DFT results

Calculations on the Ru₂N(112̄0) surface [R3̄m] (4.1-Å-thick slab) with r²SCAN yield a calculated band-gap energy of 0.0 eV.
Calculations on InAlO₃ [R3c] with LDA yield a calculated band-gap energy of 2.4 eV.
Calculations on the β-NaFeO2-type MgSiN₂(1 0 0) surface (13.2-Å-thick slab) with PBEsol yield a calculated band-gap energy of 2.3 eV. Experimentally, bulk MgSiN2 (Pna21) has a band gap of 5.6 eV (X-ray emission and absorption).
With PBE, we obtain for zinc-blende GaN a calculated band-gap energy of 1.5 eV. As measured, it has a band gap of 3.28 eV (zincblende).